Calculations on Ca6IrAg5 in Cmmm, no. 65 with r2SCAN yield a calculated band-gap energy of 0.00 eV. With vdW-DF3-opt1, we obtain for a copper-on-gold substitution (Cu_Au) in BaAu in Pnma, no. 62 (1 in 16) (remark: doubtful: it includes the strain energy of another functional's geometry) a substitution energy E_sub of 1.45 eV.